With r2SCAN+SOC, we obtain for the (001) surface of AgIn4 [I4/m] (4.9 Å film) a calculated energy gap of 0.00 eV. With r2SCAN+rVV10, we obtain for CrRh3 [Pm-3m, cubic] a calculated energy gap of 0.00 eV.